Calculated properties

IrRu5W2 (I4/mmm) by r2SCAN -> unscreened plasma energy of free electrons 6.94 eV, lowest plasmon 10.17 eV, plasmonic quality −ε1/ε2 at 633 nm 0.11, sunlight absorbed by an opaque piece 30 %, daylight through a 10 nm film 9 %, width of hyperbolic range 0.00 eV